Simulation summary

Q: What does hybrid DFT (HSE06) give for ordered Hg0.2Zn0.8S0.6Se0.4 (space group R3m)?
A: The computed minimum direct energy gap is 1.936 eV.

Q: What does PET-OMAD-S (machine-learned potential) give for KCuH3 (space group I4/mcm)?
A: The minimum optical phonon frequency ω_min at the Γ point (imaginary modes negative) is 91.83 cm⁻¹.

Task: estimate the EAM (force field) result for TiCu (space group R-3m) (remark: doubtful: it relaxed to a cell whose proportions differ from the given one's by over 8%; without LO-TO splitting).
Answer: highest Γ-point phonon frequency 284 cm⁻¹

Q: What does DFT-PBEsol give for Sc3YIn2Ga3N9 (space group P31m) (-3% axial strain in the [1-100] direction)?
A: The computed bandgap energy is 1.66 eV.

Q: What does DFT-PBEsol give for ordered NbAs0.5P0.5 (space group Pc)?
A: The volume per atom is 16.4 Å3/atom.

Q: What does mBJ give for Zn2SnSiO6 (space group R3) (+1.2% biaxial strain in the (0001) plane) (remark: doubtful)?
A: The hole effective mass (harmonic mean over directions) is 3.008 mₑ.

Task: estimate the MS2 result for VTiSi2 (space group Cmmm) (+3% uniaxial strain along [001]).
Answer: D(E) averaged from about 0.2 eV below to about 0.2 eV above E_F 0.629 states/eV per atom, Fermi velocity averaged over the Fermi surface 3.481 10⁵ m/s and σ_uniaxial (tensile > 0) 4.748 GPa

Q: What does DFT-PBEsol give for Ti4Co7Ge3Si3 (space group R3m) ((0001)-plane biaxial strain: -3%)?
A: The total energy per atom referenced to zero strain is 32.13 meV atom⁻¹ and the average in-plane stress (tensile positive) is -14.58 GPa.

Task: estimate the DFT-PBE result for CoCuZn4Hg4 (space group Cmm2).
Answer: cell parameter a 6.012 angstrom, length of lattice vector b 8.329 angstrom, unit-cell parameter c 16.54 angstrom, crystallographic density D_x 9.515 g/cc, mean nearest-neighbor separation 2.516 angstrom and shortest Cu–neighbor distance in the first coordination shell 2.452 angstrom

Q: What does DFT-PBE give for PdPtMn2 (space group F-43m) (remark: not the ground state)?
A: The net spin moment is 1.96 μB per atom.

Q: What does DFT (r2SCAN) give for Fe2PBr (space group P4mm) (ferromagnetic)?
A: The D(E) averaged from about 0.4 eV below to about 0.4 eV above E_F is 0.490 states/eV per atom, the DOS spin polarization near E_F is -18.50 % and the largest on-site spin moment is 2.837 Bohr magnetons.

Q: What does DFT-PBEsol give for YScO3 (yttrium scandate) (space group R3c)?
A: The volume per atom is 12.6 Å3/atom.

Q: What does DFT (r2SCAN) give for Hf2NbCN2 (space group I4mm) (remark: doubtful: it includes the strain energy of another functional's geometry)?
A: The heat of formation is -1.46 eV per atom.

Q: What does MACE-MPA-0 (machine-learned potential) give for YSc2InN4 (space group I4/mmm)?
A: The minimum optical phonon frequency ω_min at the Γ point (imaginary modes negative) is 150.6 cm⁻¹.

Task: estimate the DFT (r2SCAN) result for cubic barium zirconate.
Answer: crystallographic density D_x 6.176 g/cc, mean nearest-neighbor separation 2.277 angstrom, cell parameter a 4.205 angstrom and ⟨d_NN⟩ (Ba site, 4-fold coordination) 2.973 angstrom
Experimentally, BaZrO3 (Pm-3m) has a density of 6.24 g/cm³ (cubic perovskite) and a = 4.193 Å (cubic perovskite).

Task: estimate the DFT (LDA) result for Al4B4N7As (space group Pm) (remark: doubtful: it includes the strain energy of another functional's geometry).
Answer: heat of formation -0.98 eV per atom